According to LDA, Bi₂ScSbTe₆ in #160 (biaxially strained by -1.2% in the (0001) plane) has a hole mass (harmonic mean over directions) of 0.119 m_e.

According to PBE, Sr2ZrTiO6 in P4/mmm has a volume of 13.4 Å³ per atom.

At the MACE-MPA-0 (machine-learned potential) level, Y2STe2 in P-6m2 shows an elastic constant C44 of 8.94 GPa, a Poisson's ratio (Hill average) of 0.341, a longitudinal speed of sound in a polycrystal of 3.848 km/s, a transverse speed of sound in a polycrystal of 1.890 km/s and an elastic Debye temperature of 193.5 K.

According to PBEsol, Ga₂Al₇P₃As₆ in #8 (-4.5% axial strain in the [100] direction) has a mean electron effective mass of 0.34 electron masses.

According to PBE, SnTiSr₂O₆ in #83 (biaxially strained by -0.75% in the (110) plane) has a hole mass (harmonic mean over directions) of 1.132 m_e, an energy relative to the unstrained cell of 1.654 meV/atom and a mean in-plane stress, positive in tension of -2.505 GPa.

According to PBEsol+D3(BJ), fluorite CdF2 in Fm-3m has a static dielectric constant of 7.9. When it is measured, the static permittivity is 8.33 (300 K, 100 kHz to 10 MHz).

According to HSE06@PBE, Ba2PCl in R-3m (-0.8% uniaxial strain along [11-20]) has a calculated smallest direct gap of 1.783 eV.

According to PBEsol, VTiO₄ in #113 (-3% axial strain in the [110] direction) has a mean transverse strain of 0.964 %.

At the WC level, AlYO₃ in #155 (+2.4% axial strain in the [11̄00] direction) (remark: doubtful) shows a hole mass (harmonic mean over directions) of 1.683 m_e.

At the LDA level, fcc W shows a density of states within about 0.2 eV of the Fermi level of 1.207 states/eV per atom and a mean Fermi velocity of 5.195 10⁵ m/s.

At the PBE level, rhombohedral FeBiO₃ in #161 shows a largest spin moment on one atom of 3.879 μB. In the lab, FeBiO3 (R3c) shows an ordered moment of 3.8 μB (for Fe, approximate).

According to PET-OMAD-S (machine-learned potential), Ta₃Hf₂V₃C₈ in #6 (biaxially strained by +2% in the (100) plane) has an energy relative to the unstrained cell of 14.97 meV/atom and a mean in-plane stress, positive in tension of 11.23 GPa.

At the PBE level, ordered AlAs₀.₇₅Sb₀.₂₅ in #8 (biaxially strained by +0.5% in the (010) plane) shows a volume of 25.3 Å³ per atom.

At the PBE level, Mg3PAs in Cmme (-2% biaxial strain in the (100) plane) shows a calculated smallest direct gap of 0.831 eV.

At the WC level, In2AsSb in Pmm2 shows a density of states within about 0.2 eV of the Fermi level of 0.397 states/eV per atom.

According to MACE-MPA-0 (machine-learned potential), Ti₂ZrNbSi₄ in #6 has a shear modulus (Hill average) of 91.83 GPa, a Young's modulus (Hill average) of 230.3 GPa, a Poisson's ratio (Hill average) of 0.254, a longitudinal speed of sound in a polycrystal of 7.338 km/s, a transverse speed of sound in a polycrystal of 4.215 km/s and an elastic Debye temperature of 556.0 K.